Simulation summary

Task: estimate the HSE06//r2SCAN+rVV10 result for a rearranged form of α-cristobalite SiO2(101) with NH2, after replacing 0.6 NH2 per nm² by Cl (1.63 nm² cell) (remark: the surface is metastable, as it has a lower form).
Answer: E_VBM − E_vac for the upper half of the slab -6.51 eV and conduction band minimum of the slab's upper half relative to vacuum -0.66 eV

Q: What does PBE0-D3(BJ)/SMD//B3LYP-D4 give for aqueous-phase Si–H scission by HF2⁻ in the Si(SiH3)2(OH)-H cluster model of Si (3 further explicit waters, etchant at 1 mol/L, associative path) (remark: this method missed its lab check)?
A: The ΔGRC relative to isolated reactants (T = 25 °C) is 16.6 kJ/mol, the Gibbs free energy of the first transition state (Si-F bond formation) relative to the separated reactants at 25 °C is 57.9 kJ/mol, the ΔG of the adduct intermediate with respect to the separate reactants at 25 °C is 41.3 kJ/mol, the relative Gibbs energy of TS2 (Si-H cleavage and H transfer, 25 °C, separated reactants = 0) is 48.4 kJ/mol and the Gibbs free energy change from the separated reactants to the product complex at 25 °C is -47.8 kJ/mol.